First-principles data

Formula  Case  Theory  min. Sn-Mo interatomic distance, d_min [Å]  Nearest-neighbor Sn-Sn distance (shortest) [Å]  net Bader charge of the Sn solute atom [e]  Dilation normal to the GB plane relative to the clean GB [Å]
Sn at the Σ17 (530)[001] symmetric tilt grain boundary in bcc Mo  substituting for Mo, 3.46 solute atoms per nm²  r2SCAN  2.81  3.15  -0.17  0.18